DFT results

Zr3Ti3P2S4 in P3m1
functional: DFT-r2SCAN
theoretical band gap: 0.00 eV

Zr4Nb8N3 in P4/mmm
functional: DFT-r2SCAN
theoretical band gap: 0.00 eV

intermetallic Cs<sub>6</sub>Tl<sub>2</sub>Pb<sub>7</sub> in P1, no. 1
functional: DFT-HSE06
theoretical band gap: 0.81 eV

Pd<sub>3</sub>TeO<sub>6</sub> in R-3m, no. 166
functional: HSE06+D3
theoretical band gap: 2.19 eV

Cu<sub>3</sub>PTe<sub>4</sub> in I-42m, no. 121
functional: DFT-HSE06
theoretical band gap: 0.00 eV

LuOCl in Pmmn
functional: DFT-HSE06
theoretical band gap: 6.69 eV

Sr<sub>3</sub>Al<sub>2</sub>Si<sub>4</sub> (strontium aluminum silicide) in P-62m, no. 189
functional: DFT-r2SCAN
theoretical band gap: 0.00 eV

Ba2MnSbO6 in I4/mmm
functional: r²SCAN+U
theoretical band gap: 0.57 eV

intermetallic BaCaSn in Pnma, no. 62
functional: HSE06 with spin-orbit coupling
theoretical band gap: 0.56 eV

aluminum antimonate in I4<sub>1</sub>md, no. 109
functional: DFT-PBE
theoretical band gap: 1.28 eV

LaNi2O6Sr in R32
functional: DFT-r2SCAN
theoretical band gap: 0.00 eV

Sn<sub>5</sub>As<sub>2</sub>Te<sub>8</sub> in P-3m1, no. 164
functional: DFT-HSE06
theoretical band gap: 0.00 eV

intermetallic ScTi<sub>2</sub>Co in Cmcm, no. 63
functional: DFT-PBE
theoretical band gap: 0.00 eV

Pd<sub>3</sub>Ge (palladium germanide) in Cmcm, no. 63
functional: DFT-r2SCAN
theoretical band gap: 0.00 eV

Ac<sub>3</sub>BiSe<sub>3</sub> (actinium bismuth selenide) in R3c, no. 161, start: r²SCAN
functional: GW (G0W0@r²SCAN)
theoretical band gap: 1.35 eV

RbLiF<sub>2</sub> (rubidium lithium fluoride) in I-42d, no. 122
functional: DFT-HSE06
theoretical band gap: 8.67 eV

Li<sub>4</sub>CdSn<sub>2</sub>S<sub>7</sub> (lithium cadmium tin sulfide) in Cc, no. 9
functional: HSE06 with spin-orbit coupling
theoretical band gap: 3.24 eV
experimental value: band gap = 2.59 eV (monoclinic)

europium dibromide in Pnma, no. 62
functional: r²SCAN+rVV10
theoretical band gap: 1.24 eV

ScPtP (scandium platinum phosphide) in P6<sub>3</sub>/mmc, no. 194
functional: DFT-r2SCAN
theoretical band gap: 0.00 eV

Sr3P2 in Pnma
functional: DFT-HSE06
theoretical band gap: 1.29 eV

hafnium selenite in Pnnm, no. 58
functional: DFT-r2SCAN
theoretical band gap: 4.63 eV

Li<sub>3</sub>GeVO<sub>5</sub> in C2/m, no. 12
functional: r²SCAN+U+rVV10
theoretical band gap: 1.21 eV

NaPtAu<sub>2</sub>O<sub>4</sub> (sodium platinum gold oxide) in C2/m, no. 12
functional: DFT-r2SCAN
theoretical band gap: 0.00 eV

Hf<sub>2</sub>OSe<sub>3</sub> in P2<sub>1</sub>/m, no. 11
functional: DFT-HSE06
theoretical band gap: 1.23 eV

intermetallic CoNi<sub>2</sub>In<sub>3</sub> in Cmmm, no. 65
functional: DFT-r2SCAN
theoretical band gap: 0.00 eV

RaTe2 in C2/c
functional: DFT-HSE06
theoretical band gap: 0.98 eV

calcite-type AlBO3 in R-3c
functional: r²SCAN+D4
theoretical band gap: 6.87 eV

BC2ClSr in Ama2
functional: DFT-HSE06
theoretical band gap: 0.63 eV

Cu2FeCrS4 in I-4
functional: DFT-r2SCAN
theoretical band gap: 0.00 eV

K2NaBP2 in C2/m
functional: DFT-PBE
theoretical band gap: 1.75 eV

BaAu2Te2 in Pnma
functional: DFT-HSE06
theoretical band gap: 0.85 eV

calcium iodide in P-3m1, no. 164
functional: DFT-HSE06
theoretical band gap: 4.55 eV
experimental value: band gap = 6.0 eV